Computed values

Formula  Space group  Method  Enthalpy of formation [eV/atom]
NiPdZn2As2  P-4m2  DFT (PBEsol)  -0.27
KGaSe3  Cmc21  hybrid DFT (HSE06)  -0.61
ordered Na0.5K0.5F  R-3m  DFT (r2SCAN)  -2.93
ordered Mg0.6Zn0.4S  R3m  DFT (r2SCAN)  -1.38
Al3Ga2P3Se3  Pmm2  DFT (PBEsol)  -0.60
AuGaSnS4  I-4  DFT (r2SCAN)  -0.47
ordered Hf0.25Ti0.75  P4/mmm  hybrid DFT (HSE06)  0.13
Cd3HgZn2TeSe5  Cm  optPBE-vdW  -0.52
AlSn2GeC3N  Pm  DFT (LDA)  0.20
K5AuI2Br2  Cm  PET-OMAD-S (machine-learned potential)  -1.37
Cu2GaBSe4  I-4  DFT (PBEsol)  -0.28
Hf4PtZn  Cmmm  BLYP  -0.50
CaMg2Sb2  P-3m1  DFT (r2SCAN)  -0.89
ordered In0.2Ga0.4Al0.4As  I-4m2  DFT (LDA)  -0.36
Y3InN  Pm-3m  DFT (PBEsol)  -1.14
In2B3P4As  R3m  hybrid DFT (HSE06)  0.07